When Cd2N2Se3S3 (P1) is calculated with r2SCAN (remark: doubtful: it includes the strain energy of another functional's geometry), the energy of mixing from CdNSe3 and CdNS3 in the R-3 structure is -3.158 meV/atom.